Q: What does GGA-PBEsol give for the point defect Mn_Cu in CoNiCu in #156 (doped with 11.1% manganese)?
A: The unit-cell parameter a is 2.469 Å, the length of lattice vector c is 6.088 Å, the doped-site bond distance d_avg, averaged over the 12 nearest neighbours is 2.491 Å and the relative variation of the volume per atom is 0.315 %.

Task: estimate the GGA-PBE result for a sheet of Al3GaN4.
Answer: ionization potential (IP) 5.3 eV